Calculated properties

| Crystal | Case | Functional | Remark | Result |
|---|---|---|---|---|
| Si dangling bond back-bonded to three Si atoms near the HfO2/Si(001) interface | 0.7 Å into the Si from interface 2, the lower (001) face of Si against HfO2, total charge 0, reaction: Si• + HCl → Si-Cl + H | HISS | one path at one site in one model; the bonds that change differ from those named; the released atom ends up bonded, not free; an end point may not be fully relaxed; the products have a lower arrangement; not checked against measurements | back-reaction barrier, Eb,rev 1.25 eV; ΔE = E_final − E_initial -1.06 eV |
| hydrogen-passivated Si0.5Ge0.5(100)-2×1 surface with a single H bonded to every dimer atom | etch step (*Si)GeH3 + *Si-H → *Si + *Si + GeH4(g) (GeH4 leaving, with a neighbour's H; once the site has reacted with 2 H2), reacting Ge initially has nearest neighbors H at 1.53, 1.53 and 1.54 Å and Si at 2.39 Å and loses its bond to the one at 2.39 Å, 1.22 nm² cell | RPBE//r2SCAN+rVV10 | r2SCAN+rVV10 missed its lab check on barriers; may include the relief of strain in an etched pit; one random arrangement of the alloy | reverse barrier from the adsorbed products 0.75 eV |
| near-interface Ga dangling bond with three N back-bonds at SiO2 on both polar faces of GaN | 0.7 Å into the GaN from interface 1, the Ga face, (0001), of GaN against SiO2, total charge 0, reaction: Ga• + H2 → Ga-H + H | r2SCAN meta-GGA | one path at one site in one model; the released atom ends up bonded, not free; not checked against measurements | back-reaction barrier, Eb,rev 0.64 eV |
| a regular O atom near the interface of amorphous Al2O3 on amorphous InGa3Zn2O8 | 1.6 Å into the amorphous InGa3Zn2O8 from interface 2, total charge +1, reaction: O-H → H on another O, sought towards the channel's middle | HSE06 hybrid DFT | one path at one site in one model; the products have a lower arrangement; not checked against measurements | back-reaction barrier, Eb,rev 0.05 eV; ΔE = E_final − E_initial 0.55 eV |
| Ru(0001) with 6.0 Cl per nm² on its terrace | etch step *RuCl2 + *Cl → RuCl3(g) (the Ru is an adatom, and takes Cl from the terrace), 1.01 nm² cell | rev-vdW-DF2//r2SCAN+rVV10 | not checked against measurements; the product is barely a minimum | reverse barrier from the adsorbed products 0.02 eV |
| β-Si3N4(0001) with 6.0 × 10¹⁴ NH2/cm² and 6.0 × 10¹⁴ NH/cm² | etch step (*N)2(*NH)SiBr + H2O(g) → (*N)2SiBr(OH)···*NH2 (H2O adding across the Si-N back bond (to *NH)), 1.50 nm² supercell | HSE06-D3(BJ)//r2SCAN+rVV10 with a ωB97M-V cluster correction | r2SCAN+rVV10 missed its lab check on barriers; a lower path may exist; other bonds change too; the product isn't quite the equation's | back-reaction barrier 2.79 eV |
| near-interface trivalent silicon (two Si back bonds, one O back bond), HfO2/SiO2 bilayer on Si(001) | 0.6 Å into the Si from interface 1, the upper (001) face of Si against SiO2, total charge 0, reaction: Si-H + H2O → Si-OH + H2 | HSE06 hybrid DFT | one path at one site in one model; the products have a lower arrangement; not checked against measurements | back-reaction barrier, Eb,rev 1.48 eV |
| Si(110), with one H on each top Si atom | etch step (*Si)SiF3 + HF(g) + HF(g) → *SiH + HF(g) + SiF4(g) (HF breaking the last Si-Si back bond, with a second HF as the proton's relay; once the site has reacted with 2 HF), 1.25 nm² cell | rev-vdW-DF2//r2SCAN+rVV10 | r2SCAN+rVV10 missed its lab check on barriers; may include the relief of strain in an etched pit | Ea,rev (from an intermediate) 4.12 eV |
| (10-10)-oriented AlN with a clean surface | etch step *AlCl2 + Cl2(g) → *AlCl2-Cl + Cl (on 1 Al and 1 N) (Cl2 splitting its Cl-Cl bond; once the site has reacted with 2 Cl2), surface unit cell of 0.93 nm² | RPBE//r2SCAN+rVV10 | not checked against measurements; a barrierless path may exist; a higher saddle may lie on the way; a lower path may exist; other bonds change too; the product is barely a minimum; the product isn't quite the equation's; the saddle covers only a later part of the step; the saddle covers only part of the step | transition-state energy relative to the final state, ETS − EFS 0.00 eV |
| hydroxylated α-Al2O3(0001), with 15.3 bridging OH per nm² | reaction O-H* + Si2Cl6 → O-Si(SiCl3)Cl2* + HCl (first ligand exchange; SiCl3 = trichlorosilyl), 1.37 nm² cell | RPBE//r2SCAN+rVV10 | r2SCAN+rVV10 missed its lab check on barriers; other bonds change too | reverse barrier from the adsorbed products 0.63 eV |
| O vacancy near the amorphous SiO2/amorphous InGaZnO4 interface | 6.3 Å into the amorphous InGaZnO4 from interface 2, total charge +2, reaction: H in the O vacancy + H on a nearby anion → the vacancy + H2 | HSE06 hybrid DFT | one path at one site in one model; the end is hardly a minimum; not checked against measurements | back-reaction barrier, Eb,rev 0.03 eV |
| three-coordinated Ge defect (2 × Ge, 1 × O neighbors) near the interface of Ge(001) with GeO2 | 0.9 Å into the Ge from interface 1, total charge 0, reaction: Ge-H + H2O → Ge-OH + H2 | r2SCAN+rVV10 | one path at one site in one model; an end point may not be fully relaxed; more than one step, with one saddle converged; the products have a lower arrangement; not checked against measurements | back-reaction barrier, Eb,rev 0.50 eV |